beta-Ga₂O₃ [C2/m], complex of a substitutional germanium impurity at the gallium site and a substitutional magnesium impurity at the gallium site, charge +1, spin 1/2, on the Ga site with 4 O at a mean 1.84 Å and the Ga site with 6 O at a mean 2.00 Å, about C1 symmetry, nucleus: O with 2 Ga at 1.90 Å and 1 Mg at 2.10 Å, with the most spin by DFT-HSE06 => smallest-magnitude principal value of the ¹⁷O hyperfine tensor 16.2 MHz, ¹⁷O HFC principal value Aii (second largest in magnitude) 17.2 MHz, principal component of A(¹⁷O) with the largest absolute value -259 MHz, A_iso^core(¹⁷O) 78.7 MHz
amorphous InGaZnO4 of low density (5.53 g/cm³), O atom (bonded to 1 In and 2 Ga; 3.47 Å from the defect) at two interstitial H from a split H2 (charge 0; as one H on metal and a hydroxyl; the metals nearest to either H are Zn at 1.7 Å, Zn at 1.7 Å, Zn at 2.3 Å, Ga at 2.4 Å and Ga at 2.6 Å) by LAK on r2SCAN geometries (remark: such values missed their lab check; a learned potential made the glass) => ¹⁷O quadrupolar coupling constant C_Q 4.71 MHz
monoclinic ZrO₂ [P2₁/c], complex of a substitutional germanium impurity at the zirconium site and a substitutional silicon impurity at the zirconium site, charge -1, spin 1/2, about C1 symmetry, nucleus: O with 3 Zr at 2.15 to 2.29 Å and 1 Ge at 2.36 Å, 2.36 Å from the atom with the most spin by DD-PBE0 on HSE06 geometries (remark: this charge is never the stable one) => ¹⁷O A_iso -55.2 MHz, anisotropic ¹⁷O hyperfine coupling constant b (A∥ = a + 2b) -14.2 MHz, ¹⁷O nuclear quadrupole coupling e²Qq/h 1.03 MHz, local spin population from Voronoi analysis 0.099 electrons
vapor-phase conversion of Si(OCH₃)₄ and OH into Si(OCH₂)(OCH₃)₃ and H₂O by an abstraction mechanism by r2SCAN-D4//ωB97X-D3(BJ) => enthalpy of reaction at 298 K -92.6 kJ mol⁻¹
short-circuited Mo(110)/Hf₀.₅Zr₀.₅O₂(001)/Mo(110) capacitor with a polar Pca2_1 film, 8 cation planes thick, ordered alloy, bcc Mo strained to fit the film, abrupt single-domain model, polarization counted from cubic fluorite, with Zr in place of all the outermost cations at its top interface, at the bottom electrode by RPBE on r2SCAN+rVV10 geometries (remark: the same calculation in r2SCAN+rVV10 missed its lab check; includes any change in the interface's bonding) => change in electron Schottky barrier height on polarization reversal (P away from minus toward the electrode) 0.13 eV
hydroxyl-covered monoclinic HfO₂(1̄11) with OH densities of 2.3 nm⁻² (terminal) and 2.3 nm⁻² (bridging), surface Hf atom (bonded to 7 O and H; 2.0 Å below the adsorbate-free surface's top heavy atom) beside intact adsorbed SiH3(NMe2), adsorption density 0.76 nm⁻² by r2SCAN ΔSCF on r2SCAN+rVV10 geometries (remark: its lab check passed, but had no case like this; its calibration, in a metal, may not carry over; less sure for a transition metal in a compound) => binding energy Eb of the hafnium 4f7/2 level with respect to the vacuum level of the surface without adsorbates (calibrated to one measured line) 21.44 eV
gallium phosphide (GaP), complex of a substitutional sulfur impurity at the phosphorus site and a gallium-site vacancy, charge 0, spin 1, about C3v symmetry, nucleus: Ga with 4 P at 2.36 Å, 4.59 Å from the atom with the most spin, mean of 6 alike by PBEsol on HSE06 geometries (remark: the isotropic part lacks core polarization) => Fermi contact term for ⁶⁹Ga -4.17 MHz, axial hyperfine coupling constant b of ⁶⁹Ga (with A∥ = a + 2b) -0.14 MHz
aqueous cleavage of the Si-Si bond of SiF₃-SiH₂CH₃ (a cluster model of carbon-doped silicon) by OH⁻, associative pathway, 3 additional explicit waters, etchant concentration 1 mol/L by LC-ωPBE-D3(BJ)/SMD//B3LYP-D4 (remark: this method missed its lab check) => Gibbs energy of activation at 25 °C taken as the largest increase from the reactants or any preceding minimum 115.5 kJ mol⁻¹, log10 k (Eyring, per bond, k in s⁻¹, 25 °C, 1 M etchant) -7.4
tantalum nitride (TaN) [P6̄2m], argon hopping between interstitial positions, on the way Ar takes a site of N and pushes that atom out, at the highest saddle for diffusion along [001], Ar next to 4 Ta and 2 N, host Ta/N displaced off the lattice sites by DFT-r2SCAN => d_min(Ar-Ta) 2.18 Å, d_min(Ar-N) 2.33 Å, off-center displacement of Ar from the vacancy at the nearest ideal Ta site 1.15 Å, Ar displacement from the center of the nearest N vacancy 1.3 Å
otherwise H-passivated Ge(001)-2×1 surface, reaction Br* + H* → HBr(g) (recombinative desorption) at neighbouring atoms of two dimers in one row (Ge-Br and Sn-H), lateral cell area of 2.56 nm² by r2SCAN+rVV10 (remark: this method missed its lab check on barriers; the saddle may be that of another motion) => reaction barrier 1.76 eV, reverse barrier from the adsorbed products 0.00 eV, overall kinetic barrier for reaction and desorption (largest cumulative climb between any state and a later one) 2.12 eV
a-In–Ga–Zn–O with cation ratio In:Ga:Zn = 2:3:1, O atom (bonded to 1 Ga and 3 Zn; 3.12 Å from the defect) at an O vacancy holding one H (charge +1; as H on metal; the missing O was bonded to 2 Ga and 1 Zn; nearest metals Ga at 1.7 Å, Ga at 1.7 Å, Zn at 2.6 Å, Ga at 3.5 Å and Zn at 3.5 Å) by DFT-r2SCAN (remark: such values missed their lab check; a learned potential made the glass; includes a lasting rearrangement of the glass) => ¹⁷O quadrupolar coupling constant C_Q 2.66 MHz, asymmetry ηQ of the quadrupole coupling tensor 0.87
4H-SiC, complex of a carbon-on-silicon antisite and a substitutional chlorine impurity at the carbon site, 4H polytype, charge +2, spin 1/2, on the hexagonal site of Si and the quasi-cubic site of C, about Cs symmetry, nucleus: Si with 4 C at 1.88 to 1.94 Å, 3.06 Å from the atom with the most spin, mean of 2 alike by DFT-HSE06 => local spin population from Voronoi analysis 0.019 electrons, s-orbital spin population in the atom's PAW sphere 0.003 electrons, p contribution to the site's PAW-sphere spin magnetisation 0.004 electrons, atomic d spin population ρd (PAW sphere) 0.002 electrons
single antimony adatom on a bare NiAl(110) surface by transition-state theory on RPBE with r2SCAN+rVV10's prefactor (remark: the same calculation in r2SCAN+rVV10 missed its lab check on barriers) => site-to-site jump frequency per path along the second-easiest direction at 25 °C 2700 s⁻¹, site-to-site jump frequency per path along the second-easiest direction at 100 °C 160000 s⁻¹, site-to-site jump frequency per path along the second-easiest direction at 250 °C 1.7e+07 s⁻¹, site-to-site jump frequency per path along the second-easiest direction at 400 °C 2.2e+08 s⁻¹
amorphous In-Ga oxide (In:Ga = 2:1), O atom (neighbours Ga at 1.99 Å (which has 6 O), In at 2.22 Å (4 O), In at 2.23 Å (6 O), In at 2.36 Å (4 O); 2.64 Å from the defect) at interstitial H (charge -1; as H on metal; nearest metals In at 1.8 Å, In at 2.0 Å, Ga at 2.4 Å, Ga at 3.3 Å and Ga at 3.6 Å) by DFT-r2SCAN (remark: such values missed their lab check; a learned potential made the glass; usually not the lowest form at this charge; the sign means little, as η is near 1) => ¹⁷O quadrupolar coupling constant C_Q -2.75 MHz, asymmetry ηQ of the quadrupole coupling tensor 0.97
a-In–Ga–Zn–O with cation ratio In:Ga:Zn = 3:1:2, Ga atom (bonded to 4 O; 2.84 Å from the defect) at interstitial H (charge -1; as a hydroxyl; nearest metals Ga at 2.3 Å, Zn at 2.6 Å, In at 2.7 Å, Ga at 2.8 Å and In at 2.8 Å) by LAK on r2SCAN geometries (remark: such values missed their lab check; a learned potential made the glass; it may ionize in a larger cell; metals trap two of the electrons, and in HSE06 such forms are almost never as stable as charge +1) => ⁷¹Ga NMR quadrupolar coupling parameter C_Q 17.8 MHz
aluminum antimonide (AlSb) [F4̄3m], mode I cleavage on (100), stepped cut, 6.18 × 6.18 Å cell by HSE06 on r2SCAN geometries (remark: not checked against measurements; the clean faces are a reconstruction, which may need heat to form; may depend on the slab's thickness) => Griffith work of fracture after relaxation (both fracture surfaces together, lowest-energy structure identified by r2SCAN) 1.699 J m⁻²
Nb(CH₃)₃Cl₂* dissociation into Nb(CH₃)₃Cl* and Cl* on Si-terminated NbSi₂(101̄2) with 5.2 preadsorbed I atoms per nm², lateral cell area: 1.53 nm² by harmonic transition-state theory on rev-vdW-DF2 (remark: this method missed its lab check on clean surfaces' barriers; the surface itself rearranges; the layer rearranges into a higher form than its reference, and a lower one may exist; may be too fast, as any rise to the separated fragments isn't counted) => base-10 logarithm of the forward reaction rate constant in s⁻¹ at 200 °C -12.3, base-10 logarithm of the forward reaction rate constant in s⁻¹ at 300 °C -8.9, base-10 logarithm of the forward reaction rate constant in s⁻¹ at 400 °C -6.5, log10 of the reactive sticking probability at 300 °C, assuming no blocking by the layer -20.3
Ga₂S₂Se monolayer, α-In₂Se₃ structure, sulfur-gallium-selenium-gallium-sulfur from the bottom, homogeneous switching at fixed lattice constants, s = 0 with the fourfold metal on the lower side and the sixfold on the upper, s the path length over all atoms by r2SCAN+rVV10 (remark: not checked against measurements) => electric potential of the vacuum above relative to the vacuum below at s = 2.11 Å 0.00 V
zincblende BN, substitutional copper impurity at the boron site, q = -1, S = 1/2, n_def = 1 × 10²⁰ cm⁻³, no scattering by free electrons or holes by r2SCAN + T-matrix and Boltzmann transport (remark: this method missed its lab check on dopants that give free carriers; leaves out scattering by the defect's spin or reorientation; rough, as its electronic state depends on the k-points; the force constants are rough) => ⟨τph-def⁻¹⟩ at 3 THz (mass difference only) 0.49 ns⁻¹, ⟨τph-def⁻¹⟩ at 4 THz (mass difference only) 1.9 ns⁻¹, ⟨τph-def⁻¹⟩ at 6 THz (mass difference only) 20 ns⁻¹, ⟨τph-def⁻¹⟩ at 8 THz (mass difference only) 240 ns⁻¹, ⟨τph-def⁻¹⟩ at 12 THz (mass difference only) 130 ns⁻¹, ⟨τph-def⁻¹⟩ at 16 THz (mass difference only) 66 ns⁻¹
diffusion of C along the Rh(111)–TaN(0001) coincidence boundary, with Ta-terminated WC-type TaN, 16:13 heterointerface supercell, azimuthal angle 13.9°, misfit strain of 1.5% and 1.5% accommodated in TaN by DFT-PBEsol (remark: the same calculation in r2SCAN missed its lab check; an idealized interface) => ΔE(C_i) relative to the most stable C state there 0.00 eV
reaction Ti(N(CH3)2)2Cl2* → Ti(CH3NCH2)(N(CH3)2)Cl2* + H* on Al-terminated γ-TiAl(110) precovered with 6.6 H per nm², lateral cell area: 1.37 nm² by rev-vdW-DF2 (remark: the layer has a lower arrangement that the search missed; counts from the reactant's rearranged layer; the top may be too high, as its layer is in a higher form than the reactant's) => r(C···H) of the scissile bond in the transition structure 2.38 Å, transition-state imaginary-mode wavenumber with immobile slab atoms, sign dropped 378 cm-1, Bader charge on the adsorbate in the transition state (net) -2.14 e, zero-point energy correction to the forward activation energy -0.20 eV
TaC [Fm-3m], in tension along [111], other stresses relaxed by DFT-r2SCAN => tensile modulus at low strain 483 GPa
Ge dangling bond with two Ge and one O back bonds near the Ge(001)/Al₂O₃ interface, 0.9 Å into the Ge from interface 1, the upper (001) face of Ge against Al2O3, total charge -1, reaction: Ge-H + H in a bond of the channel → bare Ge + H2 by r2SCAN + harmonic transition-state theory (remark: one path at one site in one model; the reactants have a lower arrangement; only H's modes are counted; no tunnelling; not checked against measurements) => hydrogen/deuterium rate ratio of the forward reaction at 125 °C 2.3, hydrogen/deuterium rate ratio of the forward reaction at 400 °C 1.8
amorphous In-Ga-Zn oxide (In:Ga:Zn = 1:1:2), In atom (neighbours O at 2.10, 2.11, 2.12, 2.39 and 2.48 Å; nearest metal Ga at 2.92 Å; 2.01 Å from the defect) at an O vacancy with one H 4.0 Å away (charge 0; as H on metal; the missing O was bonded to 2 In and 2 Zn; the metals nearest to the vacant site are Ga at 1.8 Å, In at 2.0 Å, Zn at 2.1 Å, Zn at 2.8 Å and Zn at 3.3 Å) by DFT-r2SCAN (remark: not checked against measurements; a learned potential made the glass; this method's Ga and In couplings were 30 to 70% too small in two measured radicals; the isotropic part lacks core polarization; this form is never the stable one in HSE06) => ¹¹⁵In Fermi contact hyperfine coupling 654 MHz, smallest-magnitude principal value of the ¹¹⁵In hyperfine tensor 623 MHz, intermediate-magnitude principal value of the ¹¹⁵In hyperfine tensor 627 MHz, ¹¹⁵In hyperfine coupling tensor principal component (largest in magnitude) 711 MHz
Ge, complex of a nitrogen substitutional and a silicon substitutional, at the measured lattice, charge -1, Cs symmetry, local vibrational mode: the 2nd highest of 5 by DFT-r2SCAN => vibrational frequency in the harmonic approximation 506 cm-1, vibrational wavenumber in the harmonic approximation using a cell with 64 sites and a single k point 493 cm-1, harmonic vibrational frequency with silicon-30 substituted for the defect's silicon-28 atom 505 cm-1, ν̃_harm (¹⁴N → ¹⁵N at the defect's N) 491 cm-1
In vacancy near the Al₂O₃/cation-terminated In₀.₅Ga₀.₅As(001) interface, 9.3 Å into the In0.5Ga0.5As from interface 2, the lower cation-terminated (001) face of In0.5Ga0.5As against Al2O3, at a site bonded to 4 As by HISS (remark: one site in one model; one charge is only metastable; the same calculation in HSE06 missed its lab check) => thermodynamic charge transition level ε(-2/-3) referenced to the In₀.₅Ga₀.₅As valence band maximum 0.86 eV
aluminum nitride (AlN), complex of a substitutional calcium impurity at the aluminum site and a nitrogen-site vacancy, charge -1, spin 1/2, about C1 symmetry, nucleus: N with 4 Al at 1.86 to 1.91 Å, 4.91 Å from the atom with the most spin by r2SCAN on HSE06 geometries => ¹⁴N NQCC 0.15 MHz, local spin population from Voronoi analysis 0.056 electrons
ruthenium silicide (RuSi) [Pm3̄m], under uniaxial compression along [100], all other stress components relaxed by DFT-PBEsol => compressive load per unit instantaneous area at 0.8% axial shortening 3.86 GPa, compressive load per unit instantaneous area at 2% axial shortening 10.1 GPa, compressive load per unit instantaneous area at 4% axial shortening 21.6 GPa, compressive load per unit instantaneous area at 6% axial shortening 34.8 GPa, compressive load per unit instantaneous area at 8% axial shortening 49.2 GPa, compressive load per unit instantaneous area at 10% axial shortening 64.3 GPa
reaction Mo((CH3)3CN)2Cl2* + H* → Mo((CH3)3CN)2Cl* + HCl* on Mo(110) precovered with 11.4 H per nm², lateral cell area: 1.75 nm² by r2SCAN+rVV10//rev-vdW-DF2 (remark: the same calculation in rev-vdW-DF2 missed its lab check on clean surfaces' barriers; only an estimate, as no saddle converged) => activation energy Ea (reference: reactants adsorbed separately) 3.01 eV
a-In–Ga–Zn–O with cation ratio In:Ga:Zn = 1:1:4, O atom (bonded to 2 In and 2 Zn; 3.31 Å from the defect) at an O vacancy (charge 0; the missing O was bonded to 1 In and 2 Zn; nearest metals Zn at 1.6 Å, Zn at 1.7 Å, In at 1.8 Å, Zn at 2.8 Å and In at 3.0 Å) by LAK on r2SCAN geometries (remark: such values missed their lab check; a learned potential made the glass) => ¹⁷O quadrupolar coupling constant C_Q -1.73 MHz
hydroxylated (0001) slab of hexagonal La₂O₃ (OH coverage: 10.0 nm⁻²), Cl atom (in Cl5Si2; bonded to Si; accepting an H bond from O; one of 4 alike) of the adsorbed product of the step O-H* + Si2Cl6 → O-Si(SiCl3)Cl2* + HCl (SiCl3 = trichlorosilyl), adsorption density 0.83 nm⁻² by r2SCAN on r2SCAN+rVV10 geometries (remark: one of several forms of this termination; the surface is metastable, as it has a lower form; the product may have lower forms; a little less sure, as it converged slowly) => Q_Bader of Cl (final state, incl. core-hole charge) 0.00 e, Bader electron gain ΔN of the adsorbate in response to core ionization (overestimates the transferred charge) 0.13
Si, complex of an arsenic substitutional and a chlorine interstitial, spin-polarized, total moment 1 μB at charge state +1 and 0 μB at charge state 0, not the lowest-energy structure but a metastable one at charge state +1 by DD-r2SCAN (remark: it has rearranged away from the named sites; one charge is never the lowest (negative U); such values missed their lab check) => lattice relaxation energy in charge state +1, starting from the relaxed structure of charge state 0 0.27 eV, electron–phonon coupling strength (Huang–Rhys factor) in charge state +1, from the geometry of charge state 0 17, effective phonon energy ħΩ in charge state +1, along the +1/0 configuration coordinate 16 meV, lattice relaxation energy in charge state 0, starting from the relaxed structure of charge state +1 0.31 eV, electron–phonon coupling strength (Huang–Rhys factor) in charge state 0, from the geometry of charge state +1 18, effective phonon energy ħΩ in charge state 0, along the +1/0 configuration coordinate 17 meV